First-principles data

* FMnSe in P3m1, No. 156, nanosheet, 4 monolayers: rVV10 cleavage energy Ecl 0.4 J/m²
* C5N3Zr8 in R-3m, No. 166, B(C) center (site 2 of 3), 1 in every 10 substituted: r²SCAN density of states within about 0.4 eV of the Fermi energy 0.222 states/eV per atom